DFT results

| crystal | space group | functional | result |
|---|---|---|---|
| Cr1 N4 Th2 | I4/mmm, No. 139 | r2SCAN | volumetric mass density 10.41 g/cc; energy relative to competing phases 14 meV/atom; cohesive energy per atom 6.45 eV per atom; total DOS at the Fermi energy 0.15 per eV per atom |
| Ag1 Bi1 F4 | I41/amd, No. 141 | derived from G0W0@HSE06 | Eg(G0W0) − Eg(HSE06) 1.69 eV |